{"compound": "ordered Al2Sb0.5As0.5Bi", "space_group": "I-4, #82", "method": "HSE06", "electron band mass [mₑ]": 0.08}
{"compound": "BaSr3Ca4Sb4", "space_group": "Amm2", "method": "HSE06", "electron band mass [mₑ]": 0.27}
{"compound": "Ir3Li3SiSn2Ti3", "space_group": "Imm2, #44", "method": "mBEEF", "remark": "doubtful", "electron band mass [mₑ]": 0.97}
{"compound": "CsI2Tl", "space_group": "R3m, #160", "method": "r2SCAN+SOC", "electron band mass [mₑ]": 0.47}
{"compound": "BaFeO6Se", "space_group": "P312, #149", "method": "PBEsol", "remark": "doubtful: the gap is so narrow that the bands may be inverted", "electron band mass [mₑ]": 5.13}
{"compound": "Ag2MgS4Si", "space_group": "I-4, #82", "method": "LDA", "electron band mass [mₑ]": 0.22}
{"compound": "AlNbO4", "space_group": "F-43m, #216", "method": "LDA+U", "remark": "doubtful", "electron band mass [mₑ]": 2.16}
{"compound": "InSSb3Se3Te2", "space_group": "Cm, #8", "method": "r2SCAN-L", "electron band mass [mₑ]": 0.29}
{"compound": "AgCa2IO6", "space_group": "R3, #146", "method": "r2SCAN-L", "electron band mass [mₑ]": 0.51}
{"compound": "BiGa2LaO6", "space_group": "Imm2, #44", "method": "PBEsol", "electron band mass [mₑ]": 0.49}
{"compound": "AlNaTe2", "space_group": "R-3m, #166", "method": "r2SCAN", "electron band mass [mₑ]": 0.30}
{"compound": "O6PbSr2Ti", "space_group": "Fm-3m, #225", "method": "r2SCAN", "electron band mass [mₑ]": 0.38}
{"compound": "Zn3HgSe4", "space_group": "Cm", "method": "PBEsol", "electron band mass [mₑ]": 0.05}
{"compound": "ordered Zn0.5Cd0.5S0.25Se0.5Te0.25", "space_group": "Cm, #8", "method": "PBEsol", "electron band mass [mₑ]": 0.08}
{"compound": "AlGa3Se4F4", "space_group": "P3m1", "method": "vdW-DF3-opt2", "electron band mass [mₑ]": 0.22}
{"compound": "Be3C8Mg", "space_group": "Immm, #71", "method": "r2SCAN+rVV10", "electron band mass [mₑ]": 0.35}
{"compound": "NaSScSe", "space_group": "R3m, #160", "method": "vdW-DF-cx", "electron band mass [mₑ]": 0.99}
{"compound": "MgO3Ti", "space_group": "C2/m, #12", "method": "LDA", "remark": "doubtful", "electron band mass [mₑ]": 1.58}
{"compound": "H6K2Sn", "space_group": "P-3m1, #164", "method": "r2SCAN", "electron band mass [mₑ]": 0.40}
{"compound": "S5SeSn2Zr", "space_group": "Cm, #8", "method": "rVV10", "remark": "doubtful: the gap is so narrow that the bands may be inverted", "electron band mass [mₑ]": 0.68}
{"compound": "Cd2HgTe6Zn3", "space_group": "P3m1, #156", "method": "vdW-DF-C09", "electron band mass [mₑ]": 0.06}
{"compound": "ordered BeZnS1.25Se0.75", "space_group": "P3m1, #156", "method": "LDA", "electron band mass [mₑ]": 0.25}
{"compound": "Hg2I2Sb", "space_group": "P-1, #2", "method": "HSE06+D3(BJ)", "electron band mass [mₑ]": 0.32}
{"compound": "Cl4I2InNa3", "space_group": "P-1, #2", "method": "r2SCAN", "electron band mass [mₑ]": 0.70}
{"compound": "Al2GaNP2", "space_group": "Imm2, #44", "method": "r2SCAN", "electron band mass [mₑ]": 0.26}
{"compound": "CsKO4Os", "space_group": "I-4, #82", "method": "r2SCAN+D3(BJ)-ATM", "electron band mass [mₑ]": 3.61}
{"compound": "AsCl3FRb", "space_group": "P1, #1", "method": "PBEsol", "remark": "doubtful", "electron band mass [mₑ]": 2.07}
{"compound": "Mg2SiGeSb4", "space_group": "I-4", "method": "LDA", "remark": "doubtful", "electron band mass [mₑ]": 0.06}
{"compound": "CaO4Rb2Sn", "space_group": "P2/m, #10", "method": "mBEEF", "electron band mass [mₑ]": 0.36}
{"compound": "ordered W0.5Mo0.5Te1.25Se0.75", "space_group": "Pm, #6", "method": "rVV10", "remark": "doubtful: two programs disagree under rVV10", "electron band mass [mₑ]": 0.81}
{"compound": "MgSe2Sr", "space_group": "R-3m, #166", "method": "PBEsol", "electron band mass [mₑ]": 0.40}
{"compound": "AlInO7Si2", "space_group": "C2, #5", "method": "TASK", "electron band mass [mₑ]": 0.54}